crystal, symmetry, system, functional, remark, result
"monoclinic ZrO₂, space group P21/c, doped with samarium (12.5% of cation sites) and containing 3.12% compensating oxygen vacancies", -, "zero stress, one Zr₂₈Sm₄O₆₂ special quasirandom structure (SQS)", HSE06 on r2SCAN+rVV10 geometries, not checked against measurements; 4f levels left out, calculated energy gap (counting any defect levels) 5.10 eV
rhenium-doped 2H-MoSe₂ (P63/mmc) at a doping level of 3.2×10²⁰ atoms/cm³ (2% Mo-site substitution), -, "layered bulk, periodic dopants (q = 0), undoped r2SCAN+rVV10 cell, w/o SOC", LAK on r2SCAN+rVV10 geometries, not checked against measurements, energy change from undoped to doped crystal for the lowest majority-spin sublevel of the conduction band minimum -0.062 eV; spectral weight of the lowest sublevel of the split conduction band edge (majority spin) 41 %; doping-induced shift of the second-lowest sublevel of the split conduction band edge (majority spin) -0.013 eV; spectral weight of the second-lowest level into which the conduction band edge splits (majority spin) 55 %
wurtzite aluminium nitride, -, "Fe interstitial, defect charge of +2", HSE06, -, iron–nitrogen distance for the 3 closest nitrogen neighbors 2.07 Å; Fe–N stretching force constant for the 3 nearest N neighbors 6.6 eV/Å²; d(Fe–N) for the 4th–6th nearest N atoms 2.15 Å; bond-stretching force constant k between Fe and its 4th through 6th closest N atoms 3.2 eV/Å²; iron–aluminum distance for the 3 closest aluminum neighbors 2.18 Å; Fe–Al stretching force constant for the 3 nearest Al neighbors 11.5 eV/Å²
organosilicate glass (SiCOH) with CH2 as a quarter of its bridges (modelled as Si32C16O48H32), -, "reaction Si-C + H2 → Si-H + H-C of one molecule with one Si-C bond, at one 1.86 Å bond picked for a low transition state, with the attacked Si bonded to 1 O and 3 C, and the leaving C to 2 H and 2 Si at angles of 99°, 107° and 132° to the bond", r2SCAN+rVV10, the glass is a bond-switching model, ZPE correction to the energy of the reactant complex (relative to the isolated molecule and pristine glass) 0.10 eV; ZPE(products) − ZPE(free reactant molecule) − ZPE(empty glass) 0.27 eV
"SiO₂ (amorphous, Si-CH₃ coverage 4.1 nm⁻²)", -, "etch step (*O)3Si(CH3) + HF(g) + HF(g) → (*O)3SiF + CH4(g) + HF(g) (HF replacing CH3, with a second HF as the proton's relay), Si site with initial Si-O bond lengths of 1.61, 1.64 and 1.66 Å and Si-C of 1.84 Å, cleavage of the 1.84 Å bond, 1.45 nm² surface cell", HSE06-D3(BJ)//r2SCAN+rVV10 with a CCSD(T) cluster correction, not checked against measurements; may include the release of crowding strain; one patch of a glass that a learned potential made; one site of one small amorphous model, energy of the separated products relative to the separated reactants -1.67 eV; final-state energy relative to the separated reactants (products still adsorbed) -2.16 eV; energy change on desorption of both gaseous product molecules 0.49 eV
reaction AlH3(N(CH3)3)* → AlH3* + N(CH3)3* on Al-terminated θ-CuAl2(001) precovered with 8.2 Cl per nm², -, simulation cell of 1.46 nm² in the surface plane, rev-vdW-DF2, "this method missed its lab check on clean surfaces' barriers; the surface itself rearranges; no saddle, and the path may rise further", "maximum energy along the proposed reaction path, relative to the adsorbed reactant 1.43 eV"
monoclinic HfO2, P21/c, "B on Hf's site, charge +1, spin 1, about C1 symmetry, nucleus: O with 3 Hf at 2.21 to 2.28 Å and 2 O at 2.51 to 2.53 Å, with the most spin", r2SCAN on HSE06 geometries, "a lower, rearranged state exists", electric quadrupole interaction constant eQV_zz/h of O-17 -12.5 MHz; Voronoi spin population of the atom 0.744 electrons
"free-standing TiO₂ in the rutile structure (P42/mnm, (100) slab, thickness = 6 cation layers)", -, "2×2 slab, coverage of 5 H₂O per 54 Å² on each face", r2SCAN+rVV10, not checked against measurements, "interlayer relaxation between cation layers 1 and 2 relative to the bulk (numbered from the surface, averaged over both faces) -1.3 %; interlayer relaxation between cation layers 2 and 3 relative to the bulk (numbered from the surface, averaged over both faces) 1.5 %; interlayer relaxation between cation layers 3 and 4 relative to the bulk (numbered from the surface, averaged over both faces) -0.8 %"